Computed values

Calculations on Mg2ScN in R-3m with PET-OMat-S (machine-learned potential) yield a lowest optical-branch frequency at the BZ center (negative for an imaginary mode) of 72.72 cm^-1.

Calculations on tetragonal SnIn3Pt4 in I4/mmm with PET-OMAD-S (machine-learned potential) yield a lowest optical-branch frequency at the BZ center (negative for an imaginary mode) of 34.24 cm^-1.

With DFT-PBEsol, we obtain for tetragonal AlLuZnS4 in I-4 a lowest optical-branch frequency at the BZ center (negative for an imaginary mode) of 77.08 cm^-1.

With PET-OMAD-S (machine-learned potential), we obtain for monoclinic MgSbTe2I in C2/m a lowest optical-branch frequency at the BZ center (negative for an imaginary mode) of 29.69 cm^-1.

With DFT (LDA), we obtain for rhombohedral ZnHgSSe in R3m a lowest optical-branch frequency at the BZ center (negative for an imaginary mode) of 36.23 cm^-1.

Calculations on rhombohedral Sn4Ti7 in R-3m with MACE-MPA-0 (machine-learned potential) yield a lowest optical-branch frequency at the BZ center (negative for an imaginary mode) of 36.11 cm^-1.

With DFT-PBEsol, we obtain for Mo5Ni in C2/m a lowest optical-branch frequency at the BZ center (negative for an imaginary mode) of -60.61 cm^-1.

Calculations on Ta2Ir3Co3 in Pm with PET-OMat-S (machine-learned potential) yield a lowest optical-branch frequency at the BZ center (negative for an imaginary mode) of 84.30 cm^-1.

With DFT-PBEsol, we obtain for tetragonal Pd6YSb in P4/mmm a lowest optical-branch frequency at the BZ center (negative for an imaginary mode) of 66.58 cm^-1.

Calculations on orthorhombic Pd2Co in Cmcm with DFT-PBEsol yield a lowest optical-branch frequency at the BZ center (negative for an imaginary mode) of 132.8 cm^-1.

Calculations on tetragonal PdPt2Co in P4/mmm with EAM (force field) yield a lowest optical-branch frequency at the BZ center (negative for an imaginary mode) of 78.00 cm^-1.

Calculations on orthorhombic GaCd3Zr2 in Fmmm with MACE-MPA-0 (machine-learned potential) yield a lowest optical-branch frequency at the BZ center (negative for an imaginary mode) of -28.92 cm^-1.

With PET-OMat-S+D3(BJ) (machine-learned potential), we obtain for trigonal PbCa2Br6 in P-31m a lowest optical-branch frequency at the BZ center (negative for an imaginary mode) of 12.07 cm^-1.

With DFT-PBEsol, we obtain for Ba2Ir2Al7Sn in P2/m a lowest optical-branch frequency at the BZ center (negative for an imaginary mode) of 34.70 cm^-1.

With DFT-PBEsol, we obtain for orthorhombic Ta2NaKO6 in Amm2 (+3% biaxial strain in the (100) plane) a lowest optical-branch frequency at the BZ center (negative for an imaginary mode) of 69.81 cm^-1, a ⟨ε∞⟩ of 4.833 and an isotropically averaged refractive index n(λ → ∞) of 2.199.

With PET-OMAD-S (machine-learned potential), we obtain for rhombohedral SnMgPb2S4 in R-3m a lowest optical-branch frequency at the BZ center (negative for an imaginary mode) of 40.57 cm^-1.

With rVV10, we obtain for orthorhombic Ni5Mg in Cmmm a lowest optical-branch frequency at the BZ center (negative for an imaginary mode) of 158.8 cm^-1.

Calculations on triclinic C2Cl16Si6 in P-1 (at 4.5 GPa) with rVV10 yield a lowest optical-branch frequency at the BZ center (negative for an imaginary mode) of 40.08 cm^-1.

Calculations on rhombohedral Al2CaAs2 in R-3m with DFT (LDA) yield a lowest optical-branch frequency at the BZ center (negative for an imaginary mode) of 92.14 cm^-1.

With MACE-MPA-0+D3(BJ) (machine-learned potential), we obtain for monoclinic C18H8N4O2 in C2/m (at 1 GPa) (remark: doubtful: it relaxed to a cell whose proportions differ from the given one's by over 8%) a lowest optical-branch frequency at the BZ center (negative for an imaginary mode) of 47.95 cm^-1.

Calculations on a sheet of WMoS3Se (+1% uniaxial strain in its plane, at right angles to a shortest lattice vector) with DFT-r2SCAN yield a lowest optical-branch frequency at the BZ center (negative for an imaginary mode) of 125.8 cm^-1.

With DFT-PBEsol, we obtain for Ta2Nb3 in I4/mmm a lowest optical-branch frequency at the BZ center (negative for an imaginary mode) of 59.37 cm^-1.

Calculations on Sc2WMo in P4mm with MACE-MPA-0 (machine-learned potential) yield a lowest optical-branch frequency at the BZ center (negative for an imaginary mode) of 80.37 cm^-1.

With SevenNet-0 (machine-learned potential), we obtain for NaSc2AsO6 in R3 a lowest optical-branch frequency at the BZ center (negative for an imaginary mode) of 132.4 cm^-1.

With PET-OMat-S (machine-learned potential), we obtain for rhombohedral Zn5S2Se2Te in R3m a lowest optical-branch frequency at the BZ center (negative for an imaginary mode) of -76.65 cm^-1.

Calculations on tetragonal MgNa2H4 in I4/mmm with DFT-HSE06 yield a lowest optical-branch frequency at the BZ center (negative for an imaginary mode) of 97.51 cm^-1.

Calculations on orthorhombic Cd4Au3 in Immm with PET-OMat-S (machine-learned potential) yield a lowest optical-branch frequency at the BZ center (negative for an imaginary mode) of 38.21 cm^-1.

Calculations on rhombohedral Cd4HgSSe4 in R3m with Stillinger-Weber (force field) yield a lowest optical-branch frequency at the BZ center (negative for an imaginary mode) of 36.12 cm^-1.

With SevenNet-0 (machine-learned potential), we obtain for orthorhombic AgZrBa4O8 in Cmmm a lowest optical-branch frequency at the BZ center (negative for an imaginary mode) of 19.77 cm^-1.

With DFT (LDA), we obtain for hexagonal VNbCs2S4 in P-6m2 a lowest optical-branch frequency at the BZ center (negative for an imaginary mode) of 50.37 cm^-1.

Calculations on monoclinic Cu7Li3 in C2/m with PET-MAD-S 1.6 (machine-learned potential) yield a lowest optical-branch frequency at the BZ center (negative for an imaginary mode) of 79.05 cm^-1.

With DFT-PBEsol, we obtain for UBi2O6 in P-3m1 (+0.5% biaxial strain in the (0001) plane) a lowest optical-branch frequency at the BZ center (negative for an imaginary mode) of 65.35 cm^-1, a ⟨ε∞⟩ of 7.822, an isotropically averaged refractive index n(λ → ∞) of 2.797 and a double refraction (ne − no) of -0.034.